Calculated properties

## ordered WSe1.75Te0.25 in P3m1, trigonal, under biaxial strain of -1.5% in the (0001) plane
PBE+D3(BJ) results
lattice constant a: 3.257 Å
lattice constant c: 25.98 Å
density: 9.850 g/cm³
mean distance to the nearest neighbour: 2.545 Å
shortest distance from Se to its first shell of neighbours: 2.524 Å
longest distance from Se to its first shell of neighbours: 2.532 Å

## In2Ga2PSb3 in R3m
PBEsol results
lattice constant a: 4.349 Å
lattice constant c: 42.74 Å
density: 5.444 g/cm³
mean distance to the nearest neighbour: 2.599 Å

## defect chalcopyrite mercury selenogallate in I-4, tetragonal, under uniaxial strain of +0.75% in the [001] direction
PBEsol results
lattice constant a: 5.711 Å
lattice constant c: 10.89 Å
density: 6.131 g/cm³
mean distance to the nearest neighbour: 2.458 Å
shortest distance from Ga to its first shell of neighbours: 2.425 Å
longest distance from Ga to its first shell of neighbours: 2.432 Å
experimental value: unstrained HgGa2Se4 (I-4): density = 6.1 g/cm³ (direct experimental density, not x-ray); unstrained HgGa2Se4 (defect chalcopyrite, I-4): a = 5.715, c = 10.78 Å (298 K)

## Cs4Cu6Te5 in P31m, trigonal, under biaxial strain of +1.6% in the (11-20) plane
PBE results
lattice constant a: 10.76 Å
lattice constant c: 6.341 Å
density: 4.143 g/cm³
mean distance to the nearest neighbour: 2.821 Å
shortest distance from Te to its first shell of neighbours: 2.450 Å
longest distance from Te to its first shell of neighbours: 2.478 Å

## ordered Ga0.2Al0.8P in R3m, rhombohedral, under biaxial strain of +1% in the (0001) plane
PBEsol results
lattice constant a: 3.903 Å
lattice constant c: 47.06 Å
density: 2.668 g/cm³
mean distance to the nearest neighbour: 2.368 Å
shortest distance from Al to its first shell of neighbours: 2.366 Å
longest distance from Al to its first shell of neighbours: 2.382 Å

## VP3O9 (vanadium(III) metaphosphate) in Cc, monoclinic
PBE+U results
lattice constant a: 13.48 Å
lattice constant b: 6.563 Å
lattice constant c: 9.640 Å
β of the conventional cell: 126.7 °

## IrNi5Cu2Al8 in Cmmm, orthorhombic, under biaxial strain of +2% in the (001) plane
PBEsol results
lattice constant a: 5.944 Å
lattice constant b: 8.377 Å
lattice constant c: 8.081 Å
density: 6.839 g/cm³
mean distance to the nearest neighbour: 2.494 Å
shortest distance from Cu to its first shell of neighbours: 2.508 Å

## InGa2N3 in R3, rhombohedral, under biaxial strain of +1.2% in the (0001) plane
PBE results
lattice constant a: 5.856 Å
lattice constant c: 16.20 Å
density: 6.135 g/cm³
mean distance to the nearest neighbour: 2.009 Å
shortest distance from Ga to its first shell of neighbours: 1.953 Å
longest distance from Ga to its first shell of neighbours: 2.061 Å